DFT results

Tl2HfF6 (P-3m1)
functional: r2SCAN meta-GGA
average volume per atom: 17.2 A^3/atom

Ag2 O4 Se1 (Fddd, No. 70)
functional: r²SCAN+rVV10
D_calc: 6.12 g/cm^3
E_hull (compound itself excluded from the hull): -51 meV atom⁻¹
cohesive energy E_c: 3.49 eV atom⁻¹

Zr3Cd (P4/mmm), (101) surface
functional: r2SCAN meta-GGA
surface energy σ: 1.66 J/m2

Co (Fm-3m), no spin
functional: r2SCAN meta-GGA
formation energy from the elements: 0.50 eV atom⁻¹
measured: Co (face-centered cubic, Fm-3m): formation enthalpy = 0.11 kcal/mol (298 K, relative to hexagonal Co)

C1 Ce1 Re2 Si1 (Cmcm, No. 63)
functional: r2SCAN meta-GGA
net magnetization: 0.00 μB/atom

Na3 O3 Sc1 (P6_3/mcm, No. 193)
functional: r2SCAN meta-GGA
calculated direct band gap: 2.92 eV

I3 Sn1 (R-3, No. 148)
functional: r²SCAN+rVV10
D_calc: 5.20 g/cm^3
E_hull (compound itself excluded from the hull): 82 meV atom⁻¹
cohesive energy E_c: 2.32 eV atom⁻¹

ordered Na0.5Li0.5MgH3 (Pmc2_1, No. 26)
functional: r2SCAN meta-GGA
formation energy from the elements: -0.30 eV atom⁻¹

Gd2 Hf3 O9 (P1, No. 1)
functional: DFT (PBE)
largest local moment: 6.77 μB
J_s: 0.00 T
lowest energy among non-FM spin configurations, referenced to FM: -3 meV per magnetic atom

Ta11W3Pt2Se2 (P4mm), wavelength: 633, thickness: 10
functional: r²SCAN+rVV10, from the optical spectrum
ω_p,intra: 3.98 eV

N6 Sr1 (Fddd, No. 70)
functional: HSE06 hybrid DFT
calculated band gap: 4.97 eV

Cd1 Cs1 I3 (C2/m, No. 12)
functional: HSE06 hybrid DFT
average volume per atom: 59.1 A^3/atom

Cr1 P1 Pd1 (Pnma, No. 62)
functional: DFT (PBE)
largest local moment: 2.83 μB
J_s: 0.83 T
abs(P(E_F)): 83 %
lowest energy among non-FM spin configurations, referenced to FM: 113 meV per magnetic atom

cubic Laves phase SrIr2
functional: r2SCAN meta-GGA
net magnetization: 0.16 μB/atom

Cl1 Li5 Te2 (P3m1, No. 156)
functional: HSEsol
D_calc: 3.04 g/cm^3

α-NaMnO2 (C2/m, No. 12)
functional: r²SCAN+U
calculated direct band gap: 2.24 eV

Ni3 O19 Si8 (P1, No. 1)
functional: r²SCAN+U
remark: the magnetic order is undecided
net magnetization: 0.20 μB/atom

defect chalcopyrite HgGa2Se4 (I-4, No. 82)
functional: an optimally tuned hybrid (PBE-based, with a spin-orbit correction)
calculated E_g^dir − E_g (optimally tuned hybrid): 0.00 eV

Co2 Fe4 Ir1 Pt1 (P4/mmm, No. 123)
functional: r2SCAN meta-GGA
formation energy from the elements: -0.18 eV atom⁻¹

Eu2 O1 Rb2 Te2 (I4/mmm, No. 139)
functional: r²SCAN+rVV10
remark: the magnetic order is undecided
largest local moment: 6.71 μB
J_s: 0.72 T
abs(P(E_F)): 100 %
lowest energy among non-FM spin configurations, referenced to FM: 0.0 meV per magnetic atom

TlAlSe3 (Cc)
functional: HSEsol
calculated band gap: 1.91 eV

Co4 Ge3 La2 Sb1 (Amm2, No. 38)
functional: r2SCAN meta-GGA
D_calc: 7.83 g/cm^3
cohesive energy E_c: 4.62 eV atom⁻¹
DOS at E_F: 0.56 per eV per atom

Br9 Cs3 V2 (P6_3/mmc, No. 194)
functional: r²SCAN+U
remark: the magnetic order is undecided
net magnetization: 0.29 μB/atom

Fe2VAl (Fm-3m)
functional: DFT (PBEsol)
D_calc: 7.02 g/cm^3
DOS at E_F: 0.07 per eV per atom

F11 P1 Pb3 (P1, No. 1)
functional: HSE06 hybrid DFT
calculated direct band gap: 6.41 eV

fluorite-type HgF2
functional: r2SCAN meta-GGA
calculated direct band gap: 1.50 eV

La3 Mn1 O3 Sb2 (P4/nmm, No. 129)
functional: r2SCAN meta-GGA
D_calc: 6.27 g/cm^3
E_hull (compound itself excluded from the hull): 17 meV atom⁻¹
cohesive energy E_c: 5.72 eV atom⁻¹
DOS at E_F: 0.17 per eV per atom

Co1 Rh2 Sn1 (I4/mmm, No. 139)
functional: DFT (PBE)
average volume per atom: 14.9 A^3/atom

Cr1 F6 Rb2 Sc1 (I4/mmm, No. 139)
functional: r²SCAN+U
formation energy from the elements: -3.21 eV atom⁻¹

N1 Sn2 Ti6 (P-3m1, No. 164)
functional: DFT (PBEsol)
net magnetization: 0.00 μB/atom

Co4 Mn1 Ni1 (P-3m1, No. 164)
functional: r2SCAN meta-GGA
average volume per atom: 11.3 A^3/atom

CsCl-type CaPd (Pm-3m, No. 221)
functional: r2SCAN meta-GGA
formation energy from the elements: -0.66 eV atom⁻¹